Simulation summary

ScIn2YN4 (R3m) | MACE-MPA-0 (machine-learned potential) (remark: without LO-TO splitting) | highest optical phonon frequency at Γ: 528 1/cm
Co2AlSi (P4/mmm) | GAM (remark: without LO-TO splitting) | highest optical phonon frequency at Γ: 428 1/cm
Ag3TaSe2Te2 (Cmm2) | PET-OMAD-S (machine-learned potential) (remark: without LO-TO splitting) | highest optical phonon frequency at Γ: 251 1/cm
BiGaO2S (P4mm) | SevenNet-l3i5 (machine-learned potential) (remark: without LO-TO splitting) | highest optical phonon frequency at Γ: 473 1/cm
CsRb2KH4 (P4/mmm), (001) in-plane biaxial strain of -3% | r²SCAN (remark: without LO-TO splitting) | highest optical phonon frequency at Γ: 720 1/cm
YZr2Ni2 (I4/mmm) | HSE06 (remark: without LO-TO splitting) | highest optical phonon frequency at Γ: 260 1/cm
FrK3Br4 (Cmmm), on the lattice of FrRb3Br4 | HSE06 (remark: without LO-TO splitting) | highest optical phonon frequency at Γ: 107 1/cm
BaYbB2O6 (R-3) | r²SCAN (remark: doubtful: differences from other cells or methods may come from unequal k-meshes, smearings or other settings; without LO-TO splitting) | highest optical phonon frequency at Γ: 1240 1/cm
half-Heusler TaRuSb | r²SCAN (remark: without LO-TO splitting) | highest optical phonon frequency at Γ: 233 1/cm
TaCu2In (Fm-3m) | HSE06 (remark: without LO-TO splitting) | highest optical phonon frequency at Γ: 181 1/cm
BaMg2Cu2 (I4/mmm), +0.75% [001] uniaxial strain | HSE06 (remark: without LO-TO splitting) | highest optical phonon frequency at Γ: 223 1/cm
HgZnS2 (R3m) | r²SCAN (remark: without LO-TO splitting) | highest optical phonon frequency at Γ: 335 1/cm
Cu2SnS3 (dicopper tin trisulfide) (Imm2) | PBEsol (remark: without LO-TO splitting) | highest optical phonon frequency at Γ: 341 1/cm
Ta4AlSi (I422) | HSE06 (remark: without LO-TO splitting) | highest optical phonon frequency at Γ: 468 1/cm
TaWSi2 (Amm2) | HSE03 (remark: without LO-TO splitting) | highest optical phonon frequency at Γ: 477 1/cm
Nb4Mo3Pt (Pmmm) | r²SCAN (remark: without LO-TO splitting) | highest optical phonon frequency at Γ: 255 1/cm